Task: estimate the r²SCAN on r²SCAN+rVV10 geometries result for a surface C atom (bonded to 3 H, and to C of the adsorbate; 1.6 Å above the adsorbate-free surface's top heavy atom) beside reacted CO2 (turned into C2H3O2 (with CH3 from the slab, on Si)) on (101) face of alpha-cristobalite (SiO$_{2}$) bearing 4.9 silicon-bonded CH$_{3}$ groups per square nanometer (coverage = 0.61/nm2) (remark: other products may be lower).
Answer: Bader atomic charge q(C) in the electronic ground state 0.12 e and C Bader charge (core-hole state, incl. hole charge) -1.12 e